Formula & Symmetry & Theory & Result \\
\hline
SrSnI4 & C2/m & HSE06 & computed minimum direct energy gap 3.15 eV; crystallographic density Dx 4.05 g/cm³; energy relative to competing phases 0 meV per atom \\
Sb2Te2S & Pnma, orthorhombic & r2SCAN+rVV10 & volume per atom 30 Å³ per atom \\